DFT results

Formula, System, Method, Remark, Result
Ga_Ru in the outermost atomic layer of Ru(10-11), -, BEEF-vdW on rescaled rev-vdW-DF2 geometries, the same calculation in rev-vdW-DF2 missed its lab check on pure metals, "substitution energy (Ga taken from gaseous GaH3 minus 3/2 H2, Ru returned to solid Ru) -2.92 eV; segregation energy (from the like site 4.4 Å deep, negative if this site is favored) -1.48 eV"
one antimony atom incorporated on the titanium sublattice of TiSi at 0.4 Å below the Si/Ti-terminated (210) face, "a > c > b, Sb off-site after relaxation", rev-vdW-DF2, this method missed its lab check on pure metals, "substitution energy (Sb taken from gaseous SbH3 minus 3/2 H2, Ti returned to solid Ti) 0.48 eV; segregation energy (from the like site 5.1 Å deep, negative if this site is favored) -2.99 eV"
Nb in place of one N atom in the top plane of the TiN(100) surface, Nb relaxes off the site, RPBE on rescaled rev-vdW-DF2 geometries, the same calculation in rev-vdW-DF2 missed its lab check on pure metals, "substitution energy (Nb taken from solid Nb, N returned to gaseous NH3 minus 3/2 H2) 4.70 eV; segregation energy (from the like site 4.3 Å deep, negative if this site is favored) -5.14 eV"
Ru in place of one Si atom in the top plane of the Si/Ti-terminated C54-TiSi2(131) surface, axes a < b < c, rev-vdW-DF2, this method missed its lab check on pure metals, "substitution energy (Ru taken from solid Ru, Si returned to solid Si) 1.04 eV; segregation energy (from the like site 4.6 Å deep, negative if this site is favored) -0.37 eV"